Simulation summary

The etch step (*Si)(*SiH)2SiF + HCl(g) → (*SiH)2SiClF + *SiH (HCl breaking the Si-Si back bond) on H-terminated Si(110) (one H per surface Si atom) (1.25 nm² cell) was studied in r2SCAN+rVV10 (remark: its k-points omit Γ, so the gap may be too wide), where its energy of the highest occupied state of the initial slab, referenced to vacuum equals -5.45 eV and its slab conduction band minimum (CBM) including surface states, relative to vacuum, before reaction equals -3.37 eV.
Within r2SCAN+rVV10, the etch step (*O)3HfF + HCl(g) → (*O)2HfClF···*OH (HCl adding across the Hf-O back bond; Hf in place of the reacting Si atom) on hydroxylated α-cristobalite SiO2(101) (4.9 OH/nm², single silanols) (1.63 nm² cell) is found to have an energy of the highest occupied state of the initial slab, referenced to vacuum of -8.24 eV, a slab conduction band minimum (CBM) including surface states, relative to vacuum, before reaction of -1.61 eV and a μ_⊥(TS) − μ_⊥(initial surface) per cell, positive toward the vacuum of -0.05 e Å.
Within r2SCAN+rVV10, the etch step (*N)2ZrF2 + HF(g) + H2O(g) → (*N)ZrF3 + *NH + H2O(g) (HF breaking the Zr-N back bond, with H2O as the proton's relay; once the site has reacted with 1 HF; Zr in place of the reacting Si atom; the site also has a dative bond to *NH; the site also has a dative bond to *NH2) on (0001) face of beta-Si3N4 carrying 6.0 NH2 and 6.0 NH groups per square nanometer (1.50 nm² cell) is found to have an energy of the highest occupied state of the initial slab, referenced to vacuum of -4.74 eV and a slab conduction band minimum (CBM) including surface states, relative to vacuum, before reaction of -0.93 eV.